Au2CuZn4 in No. 166 was studied in HSEsol, where its electronic DOS in a window of about ±0.2 eV centered on the Fermi energy equals 0.229 states/eV per atom.